First-principles data

Calculations on Ru in an interstitial position in gallium nitride (total magnetic moment 0 μB for q = +2 and 1 μB for q = +1) with hybrid DFT (HSE06) (remark: one charge is never the lowest (negative U)) yield a (+2/+1) double donor level above the valence band of 2.62 eV and a (+2/+1) double donor level below the conduction band of 0.60 eV.
Calculations on the layered Ruddlesden-Popper perovskite Ca4Ti3O10 (SG P21/c, σij = 0) with r²SCAN+rVV10 (remark: not checked against measurements; the Ruddlesden-Popper cell can't hold tilts that may lower it) yield an O character of the VBM of 0.96 and a Ti contribution to the conduction band minimum of 0.94.
Calculations on polar orthorhombic (Pca21) Hf0.5Zr0.5O2 with Ge on 6.25% of the cation sites ((111) film at -2% biaxial strain, one quasi-random Hf15Zr15Ge2O64 cell, uniform polarization reversal with oxygen crossing the cation planes, through Pbcm) with r²SCAN+rVV10 yield a mean anion displacement between the two polarization states, relative to the cations of 0.744 angstrom and an anion effective charge Z_eff averaged over its displacement of -2.04 e.
Calculations on an In atom (bonded to 6 O; 3.81 Å from the defect) at interstitial H (charge -1; as a hydroxyl; nearest metals Ga at 2.4 Å, Zn at 2.6 Å, In at 2.8 Å, Zn at 3.3 Å and Zn at 3.4 Å) in low-density non-crystalline InGaZnO4 (mass density 4.75 g/cm³) with LAK on r²SCAN geometries (remark: such values missed their lab check, which had only other elements; a learned potential made the glass; metals trap two of the electrons, and in HSE06 such forms are almost never as stable as charge +1; includes a lasting rearrangement of the glass) yield an indium-115 quadrupolar coupling C_Q of -157 MHz.
Calculations on the reaction CH2OH* → CH2* + OH* on Si-terminated TaSi2(10-12) with r²SCAN+rVV10//rev-vdW-DF2 (remark: the same calculation in rev-vdW-DF2 missed its lab check) yield an Ea from the adsorbed reactant of 0.83 eV.
Calculations on the Ti(CH3)Br3* → TiBr3* + CH3* step on the Al-terminated (110) facet of γ-TiAl with r²SCAN+rVV10//rev-vdW-DF2 (remark: the same calculation in rev-vdW-DF2 missed its lab check; the slab's lower magnetic state isn't used) yield an Ea from the adsorbed reactant of 0.68 eV.
Calculations on HNEtMe adsorbed on bare Si(100), with buckled dimers (p(2×2)) (coverage 0.85 per nm², intact) with r²SCAN+rVV10 yield a shortest bond from adsorbate N to surface Si of 1.94 angstrom, a largest-magnitude change in C-N bond length on adsorption (signed) of 0.042 angstrom, a largest-magnitude change in C-H bond length on adsorption (signed) of -0.014 angstrom and a largest-magnitude change in N-H bond length on adsorption (signed) of 0.012 angstrom.
With r²SCAN+rVV10, we obtain for the WSSe/MoSe2 bilayer (AbA BaB stacking, top layer ordered S-W-Se from the interface outward) (atomic planes listed from the bottom, A/B/C for anions, layers strained to share one in-plane unit cell) (remark: not checked against measurements) an E_VBM(Γ) − E_vac (top side) of -4.758 eV, a fraction of the VBM state localized on layer 1 from the bottom of 50 %, a fraction of the VBM state localized on layer 2 from the bottom of 50 %, a vacuum-aligned CBM at K (top-side vacuum reference) of -3.636 eV, a contribution of layer 1 from the bottom to the conduction band minimum of 0.00 % and a contribution of layer 2 from the bottom to the conduction band minimum of 100 %.
With RPBE, we obtain for a substitutional Rh impurity in silver (remark: the same calculation in PBEsol missed its lab check) a trace of the relaxation volume tensor of -6.1 Å^3, a strain derivative of the formation energy under tensile biaxial strain in the (111) plane of 32 meV/% and a dE_f/dε (uniaxial stress ∥ [100], tensile ε > 0) of 5 meV/%.
With harmonic transition-state theory on optB88-vdW//rev-vdW-DF2, we obtain for the elementary step CH2N* → CH2* + N* at the Al/Rh-terminated (110) surface of RhAl (remark: the same calculation in rev-vdW-DF2 missed its lab check on barriers) a log10 kf(200 °C) in s⁻¹ of -8.5, a log10 kf(300 °C) in s⁻¹ of -4.6, a log10 kf(400 °C) in s⁻¹ of -1.9 and a log₁₀(k_−1/s⁻¹), reverse step, per site with θ = 1 for each reacting adsorbate, T = 300 °C of 2.7.
Calculations on the gas-phase reaction Ru(C6H6) + Si(NH2)4 → RuH(NHSi(NH2)3)(C6H6) (second reactant: a molecular model of an amino group; surface modeled: silicon nitride) with ωB97X-V yield a Hirshfeld atomic charge on ruthenium in reactant 1 of 0.20 e.
With HISS, we obtain for Be on the C site in 4H-silicon carbide (cubic-like C lattice site (k), N↑ − N↓ = 0 at charge +2 and 1 at charge +1 (moments in μB), local-minimum but not lowest-energy structure at charge +1) (remark: it has rearranged away from the named sites; one charge is never the lowest (negative U); such values missed their lab check) a vertical emission energy for radiative electron capture at charge state +2 of 1.38 eV, a vertical electron photoionization energy of the defect in charge state +1 of 2.48 eV, a vertical PL energy, valence band hole captured by the defect at q = +1 of 1.20 eV and an E_opt (vertical), hole photoionization to the valence band from charge +2 of 2.30 eV.
With DFT (r2SCAN), we obtain for an O atom (bonded to 2 In and 1 Zn at 1.93 to 2.03 Å) in a-InZnO (In:Zn = 5:1) (melt-quench model no. 1, without defects) (remark: such values missed their lab check; a learned potential made the glass) a C_Q (e²qQ/h) of ¹⁷O of 5.30 MHz and an asymmetry parameter of the nuclear quadrupole interaction of 0.46.
With ωB97M-V//ωB97X-D3(BJ), we obtain for the gas-phase dissociative ionization e⁻ + HfEtCl → HfCl⁺ + C2H5 + 2 e⁻ (remark: not checked against measurements; the spin-orbit correction may lower a closed shell slightly too much; spin-contaminated) a reaction threshold energy from thermochemistry at 0 K of 9.89 eV.
With transition-state theory on r²SCAN+rVV10, we obtain for the reaction [C8H18O3P]H* + HfCp(NMe2)3 → [C8H18O3P]Hf(C5H5)(NMe2)2* + HNMe2 (HfCp(NMe2)3 = (cyclopentadienyl)tris(dimethylamido)hafnium) at a full inhibitor layer of octylphosphonic acid (bound by OctPO3H2 → PC8H18O3* + ½ H2; 5.4 per nm²) on bare W(110) (1.48 nm² cell, gas at 10 Pa) (remark: not checked against measurements; from a constrained structure, not a true saddle; the final products' energy is unknown; with estimated vibrations) a log₁₀ of the net reaction rate per surface site (s⁻¹) at 150 °C, side reactions ignored of -112.6, a log₁₀ of the net reaction rate per surface site (s⁻¹) at 250 °C, side reactions ignored of -92.5 and a log₁₀ of the net reaction rate per surface site (s⁻¹) at 350 °C, side reactions ignored of -78.7.
With transition-state theory on rev-vdW-DF2//r²SCAN+rVV10, we obtain for the etch step (*O)3Si(CH3) + HF(g) + HF(g) → (*O)3SiF + CH4(g) + HF(g) (HF replacing CH3, with a second HF as the proton's relay) on amorphous SiO2 with 4.1 Si-CH3 per nm² (at the Si that starts bonded to O at 1.62, O at 1.64, O at 1.67 and C at 1.85 Å, whose 1.85 Å bond breaks, 1.45 nm² cell) (remark: r2SCAN+rVV10 missed its lab check on barriers; may include the release of crowding strain; one patch of a glass that a learned potential made; one site of one small amorphous model) a base-10 logarithm of the first-order rate constant in s⁻¹ for reaction of the adsorbed reactant at 25 °C of -24.1, a base-10 logarithm of the first-order rate constant in s⁻¹ for reaction of the adsorbed reactant at 250 °C of -9.0 and a base-10 logarithm of the first-order rate constant in s⁻¹ for reaction of the adsorbed reactant at 600 °C of -1.0.
Calculations on the reaction CH3* → CH2* + H* on Al/Ni-terminated NiAl(110) precovered with 8.5 CH3 per nm² (in-plane cell area 0.94 nm²) with rev-vdW-DF2 (remark: the layer rearranges into a higher form than its reference, and a lower one may exist) yield a length of the breaking C-H bond in the transition state of 1.89 angstrom, a transition-state imaginary-mode wavenumber with immobile slab atoms, sign dropped of 533 1/cm, a q_Bader(ads) at the TS of -0.78 e and a zero-point energy correction to the forward activation energy of -0.18 eV.
With optB88-vdW//r²SCAN+rVV10, we obtain for ZrCl4 adsorbed on TiN (100), bare (A = 1.16 nm² per cell) (remark: not checked against measurements) a molecular adsorption energy, E(surface + molecule) − E(surface) − E(molecule) of -3.54 eV.
Calculations on the ligand exchange [Ca(H2O)9]²⁺ + C2O4²⁻ ⇄ [Ca(C2O4)(H2O)6]⁰ + 3 H2O in aqueous medium (ligand, in any protonation state: oxalate) with LC-ωPBE-D3(BJ)/SMD//B3LYP-D4 with no outer waters (remark: the same calculation in ωB97M-V/SMD missed its lab check; the method's mean absolute error on like measurements is 8.8 log units) yield a log stability constant (log₁₀ K) at 25 °C of 13.3.
Calculations on the dissociative attachment process e + ZrH2 → H⁻ + ZrH in the gas phase with r²SCAN-D4//ωB97X-D3(BJ) (remark: not checked against measurements; a ground state's spin is unsure) yield a reaction threshold energy from thermochemistry at 0 K of 2.19 eV.
With r²SCAN-D4/SMD//B3LYP-D4, we obtain for the aqueous cleavage of the Ge-Ge bond of GeH(GeH3)(SiH3)-GeH3 (a cluster model of SiGe) by F⁻ (3 further explicit waters, etchant at 1 mol/L, direct path with no adduct) (remark: this method missed its lab check; no saddle was found, so a constrained structure stands in for it) a Gibbs free energy of the first transition state (Ge-F bond formation and Ge-Ge bond cleavage) relative to the separated reactants at 25 °C of 151.6 kJ/mol.
Calculations on a substitutional Gd impurity in cubic diamond (carbon) (at the chemical-potential limit giving the lowest formation energy, Δμ(Gd) = -1.3 eV, Δμ(C) = 0.12 eV (elemental references)) with r²SCAN with HSE06 band edges (remark: not converged with the cell's size; the guest's 4f shell is frozen; not checked against measurements) yield a formation energy E_f of the defect with charge +1 for a Fermi level at the top of the valence band of 17.56 eV, a formation energy E_f of the defect with charge 0 for a Fermi level at the top of the valence band of 18.97 eV, a formation energy E_f of the defect with charge -1 for a Fermi level at the top of the valence band of 21.45 eV and a formation energy with the Fermi level at midgap of 18.80 eV.
With harmonic transition-state theory on RPBE//rev-vdW-DF2, we obtain for the surface reaction COOH_ads → CO2_ads + H_ads on single-crystal Pt(111) a log10 kf(200 °C) in s⁻¹ of 8.9, a log10 kf(300 °C) in s⁻¹ of 9.8, a log10 kf(400 °C) in s⁻¹ of 10.4 and a log₁₀(k_−1/s⁻¹), reverse step, per site with θ = 1 for each reacting adsorbate, T = 300 °C of 2.5.
With B2GP-PLYP-D3(BJ)//ωB97X-D3(BJ), we obtain for the fragmentation of an isolated Mo(CO)(N2) molecule into Mo(N2)⁻ and CO upon electron attachment (remark: not checked against measurements; a ground state's spin is unsure) a reaction threshold energy from thermochemistry at 0 K of 0.69 eV.